Calculated properties

crystal, space group, case, functional, remark, surface energy [J/m2], measured
Nb6Cu7, R-3m, "(10-11) surface, 8.4 Å film", PET-MAD-S 1.6 (machine-learned potential), -, 2.38, -
LaIr2Al3(110) slab, Cmcm, film 6.2 angstroms in thickness, N12, doubtful: it includes the strain energy of another functional's geometry, 1.82, -
cadmium oxide (CdO), Pm-3n, "(001) facet, film 11.4 angstroms in thickness", N12, -, 0.81, "CdO (Fm-3m): mean surface energy = 0.5 J/m² (rough surface enthalpy from heat of dissolution of powder, heat of solution calorimetry)"
LaPbO2Cl(010) slab, P21/m, film 8.2 angstroms in thickness, PBEsol+D3, -, 0.77, -